First-principles data

## Cs₂BiF₆ (Fm-3m)
mBEEF results
cell volume per atom: 23.3 Å3/atom